* L10 NiCu: r2SCAN meta-GGA (remark: metallic, and in good metals electrons carry most of the heat) Pugh ratio (K/G) 2.74, longitudinal sound velocity 5.56 km/s, transverse elastic wave velocity vt 2.75 km/s, average sound velocity 3.09 km/s, T_Debye 415 K, minimum phonon thermal conductivity 1.3 W/(m·K)
* Y₄AlTe₃ (Cmmm, No. 65): r²SCAN+rVV10 (remark: metallic, and in good metals electrons carry most of the heat) Pugh ratio (K/G) 1.88, longitudinal sound velocity 4.31 km/s, transverse elastic wave velocity vt 2.41 km/s, average sound velocity 2.68 km/s, T_Debye 260 K, minimum phonon thermal conductivity 0.54 W/(m·K)
* ScCo₃Si₇ (R-3c, No. 167): r2SCAN meta-GGA (remark: metallic, and in good metals electrons carry most of the heat) Pugh ratio (K/G) 1.37, longitudinal sound velocity 8.31 km/s, transverse elastic wave velocity vt 5.05 km/s, average sound velocity 5.58 km/s, T_Debye 712 K, minimum phonon thermal conductivity 1.9 W/(m·K)
* CuMn₂(AsO₄)₂ (P-1, No. 2): r²SCAN+U Pugh ratio (K/G) 2.41, longitudinal sound velocity 4.92 km/s, transverse elastic wave velocity vt 2.54 km/s, average sound velocity 2.85 km/s, T_Debye 363 K, minimum phonon thermal conductivity 1.0 W/(m·K)
* TmAuSn (F-43m): r2SCAN meta-GGA Pugh ratio (K/G) 1.90, longitudinal sound velocity 3.81 km/s, transverse elastic wave velocity vt 2.12 km/s, average sound velocity 2.36 km/s, T_Debye 243 K, minimum phonon thermal conductivity 0.54 W/(m·K)
* La3AgO (Cmcm): r²SCAN+rVV10 (remark: metallic, and in good metals electrons carry most of the heat) Pugh ratio (K/G) 3.07, longitudinal sound velocity 3.47 km/s, transverse elastic wave velocity vt 1.65 km/s, average sound velocity 1.86 km/s, T_Debye 189 K, minimum phonon thermal conductivity 0.44 W/(m·K)
* Pd₃AuB (Amm2, No. 38): r2SCAN meta-GGA (remark: metallic, and in good metals electrons carry most of the heat) Pugh ratio (K/G) 6.29, longitudinal sound velocity 4.07 km/s, transverse elastic wave velocity vt 1.47 km/s, average sound velocity 1.67 km/s, T_Debye 206 K, minimum phonon thermal conductivity 0.67 W/(m·K)
* Sr₃AuN (Pm-3m, No. 221): r²SCAN+rVV10 (remark: metallic, and in good metals electrons carry most of the heat) Pugh ratio (K/G) 1.86, longitudinal sound velocity 3.73 km/s, transverse elastic wave velocity vt 2.09 km/s, average sound velocity 2.33 km/s, T_Debye 231 K, minimum phonon thermal conductivity 0.49 W/(m·K)
* Pb₂Cu(BO₃)₂ (P2₁/c, No. 14): r2SCAN meta-GGA Pugh ratio (K/G) 2.22, longitudinal sound velocity 3.68 km/s, transverse elastic wave velocity vt 1.95 km/s, average sound velocity 2.18 km/s, T_Debye 279 K, minimum phonon thermal conductivity 0.78 W/(m·K)
* Ba₄Ag₂Ga (R-3m, No. 166): r2SCAN meta-GGA (remark: metallic, and in good metals electrons carry most of the heat) Pugh ratio (K/G) 1.68, longitudinal sound velocity 2.66 km/s, transverse elastic wave velocity vt 1.53 km/s, average sound velocity 1.70 km/s, T_Debye 149 K, minimum phonon thermal conductivity 0.28 W/(m·K)
* Y₆Sb₂PTe₃ (C2/m, No. 12): r²SCAN+rVV10 (remark: metallic, and in good metals electrons carry most of the heat) Pugh ratio (K/G) 1.62, longitudinal sound velocity 4.59 km/s, transverse elastic wave velocity vt 2.67 km/s, average sound velocity 2.96 km/s, T_Debye 290 K, minimum phonon thermal conductivity 0.60 W/(m·K)
* Y₃Pt₁₂Sn (P4/mmm, No. 123): r2SCAN meta-GGA (remark: metallic, and in good metals electrons carry most of the heat) Pugh ratio (K/G) 2.71, longitudinal sound velocity 4.16 km/s, transverse elastic wave velocity vt 2.07 km/s, average sound velocity 2.32 km/s, T_Debye 269 K, minimum phonon thermal conductivity 0.70 W/(m·K)
* C4H4CuN3O3 (Pnma): r²SCAN+rVV10 Pugh ratio (K/G) 1.93, longitudinal sound velocity 4.28 km/s, transverse elastic wave velocity vt 2.37 km/s, average sound velocity 2.64 km/s, T_Debye 365 K, minimum phonon thermal conductivity 1.1 W/(m·K)
* TlIn(CO₃)₂ (C2/c, No. 15): r2SCAN meta-GGA Pugh ratio (K/G) 3.19, longitudinal sound velocity 3.83 km/s, transverse elastic wave velocity vt 1.80 km/s, average sound velocity 2.03 km/s, T_Debye 255 K, minimum phonon thermal conductivity 0.74 W/(m·K)
* NaSr3TaO6 (R-3c): r2SCAN meta-GGA Pugh ratio (K/G) 1.76, longitudinal sound velocity 5.53 km/s, transverse elastic wave velocity vt 3.14 km/s, average sound velocity 3.50 km/s, T_Debye 426 K, minimum phonon thermal conductivity 1.1 W/(m·K)
* TiMn2GaC2 (P63/mmc): r2SCAN meta-GGA (remark: metallic, and in good metals electrons carry most of the heat) Pugh ratio (K/G) 1.43, longitudinal sound velocity 7.12 km/s, transverse elastic wave velocity vt 4.28 km/s, average sound velocity 4.74 km/s, T_Debye 634 K, minimum phonon thermal conductivity 1.8 W/(m·K)
* V₂W₇ (P-3m1, No. 164): r2SCAN meta-GGA (remark: metallic, and in good metals electrons carry most of the heat) Pugh ratio (K/G) 2.23, longitudinal sound velocity 5.29 km/s, transverse elastic wave velocity vt 2.80 km/s, average sound velocity 3.13 km/s, T_Debye 375 K, minimum phonon thermal conductivity 0.98 W/(m·K)
* ZnSO₄ (F-43m, No. 216): r2SCAN meta-GGA Pugh ratio (K/G) 8.22, longitudinal sound velocity 6.35 km/s, transverse elastic wave velocity vt 2.05 km/s, average sound velocity 2.34 km/s, T_Debye 258 K, minimum phonon thermal conductivity 0.80 W/(m·K)
* Ca2RuIrSi2 (P-4m2): r2SCAN meta-GGA (remark: metallic, and in good metals electrons carry most of the heat) Pugh ratio (K/G) 1.45, longitudinal sound velocity 5.11 km/s, transverse elastic wave velocity vt 3.06 km/s, average sound velocity 3.39 km/s, T_Debye 373 K, minimum phonon thermal conductivity 0.85 W/(m·K)
* rock-salt BaTe: r²SCAN+rVV10 Pugh ratio (K/G) 1.74, longitudinal sound velocity 3.35 km/s, transverse elastic wave velocity vt 1.91 km/s, average sound velocity 2.13 km/s, T_Debye 181 K, minimum phonon thermal conductivity 0.32 W/(m·K)
* Ca2Ti6O11N2 (Cm): r2SCAN meta-GGA Pugh ratio (K/G) 2.38, longitudinal sound velocity 7.54 km/s, transverse elastic wave velocity vt 3.91 km/s, average sound velocity 4.38 km/s, T_Debye 567 K, minimum phonon thermal conductivity 1.6 W/(m·K)
* C₁₃H₁₃NO (P-1, No. 2): r²SCAN+rVV10 Pugh ratio (K/G) 2.32, longitudinal sound velocity 3.92 km/s, transverse elastic wave velocity vt 2.05 km/s, average sound velocity 2.29 km/s, T_Debye 332 K, minimum phonon thermal conductivity 1.1 W/(m·K)
* CuAuF₆ (R-3, No. 148): r2SCAN meta-GGA Pugh ratio (K/G) 1.07, longitudinal sound velocity 3.10 km/s, transverse elastic wave velocity vt 2.00 km/s, average sound velocity 2.20 km/s, T_Debye 278 K, minimum phonon thermal conductivity 0.71 W/(m·K)
* La₅Se₅S (C2/m, No. 12): r²SCAN+rVV10 (remark: metallic, and in good metals electrons carry most of the heat) Pugh ratio (K/G) 2.04, longitudinal sound velocity 4.26 km/s, transverse elastic wave velocity vt 2.32 km/s, average sound velocity 2.58 km/s, T_Debye 248 K, minimum phonon thermal conductivity 0.51 W/(m·K)
* Ga₈O₅(BO₄)(BO₃)₃ (Cm, No. 8): r2SCAN meta-GGA Pugh ratio (K/G) 2.06, longitudinal sound velocity 7.41 km/s, transverse elastic wave velocity vt 4.02 km/s, average sound velocity 4.49 km/s, T_Debye 596 K, minimum phonon thermal conductivity 1.7 W/(m·K)
* Cu₂Mg₁₁O₁₃ (C2/m, No. 12): r2SCAN meta-GGA Pugh ratio (K/G) 1.38, longitudinal sound velocity 8.77 km/s, transverse elastic wave velocity vt 5.32 km/s, average sound velocity 5.88 km/s, T_Debye 831 K, minimum phonon thermal conductivity 2.4 W/(m·K)
* BiAlS (C2/m, No. 12): r²SCAN+rVV10 Pugh ratio (K/G) 2.39, longitudinal sound velocity 2.57 km/s, transverse elastic wave velocity vt 1.33 km/s, average sound velocity 1.49 km/s, T_Debye 146 K, minimum phonon thermal conductivity 0.32 W/(m·K)
* La₂Zn₃Ge (Pmm2, No. 25): r2SCAN meta-GGA (remark: metallic, and in good metals electrons carry most of the heat) Pugh ratio (K/G) 2.06, longitudinal sound velocity 4.11 km/s, transverse elastic wave velocity vt 2.23 km/s, average sound velocity 2.49 km/s, T_Debye 259 K, minimum phonon thermal conductivity 0.58 W/(m·K)
* Zr₂CrPd₉ (P4/mmm, No. 123): r2SCAN meta-GGA (remark: metallic, and in good metals electrons carry most of the heat) Pugh ratio (K/G) 2.17, longitudinal sound velocity 5.16 km/s, transverse elastic wave velocity vt 2.76 km/s, average sound velocity 3.08 km/s, T_Debye 367 K, minimum phonon thermal conductivity 0.95 W/(m·K)
* Sc₄Ru₂PdSn (R-3m, No. 166): r2SCAN meta-GGA (remark: metallic, and in good metals electrons carry most of the heat) Pugh ratio (K/G) 3.10, longitudinal sound velocity 5.09 km/s, transverse elastic wave velocity vt 2.42 km/s, average sound velocity 2.72 km/s, T_Debye 309 K, minimum phonon thermal conductivity 0.80 W/(m·K)
* A-phase VO₂ (P4/ncc, No. 130): r²SCAN+U Pugh ratio (K/G) 2.95, longitudinal sound velocity 7.63 km/s, transverse elastic wave velocity vt 3.68 km/s, average sound velocity 4.14 km/s, T_Debye 548 K, minimum phonon thermal conductivity 1.6 W/(m·K); vs experiment: VO2 (P21/c): Debye temperature = 700 K (calorimetric, from heat capacity at 50-100 K, vacuum adiabatic calorimetry)
* Ca2NiPt3Si4 (P-4m2): r2SCAN meta-GGA (remark: metallic, and in good metals electrons carry most of the heat) Pugh ratio (K/G) 2.99, longitudinal sound velocity 4.86 km/s, transverse elastic wave velocity vt 2.34 km/s, average sound velocity 2.63 km/s, T_Debye 305 K, minimum phonon thermal conductivity 0.81 W/(m·K)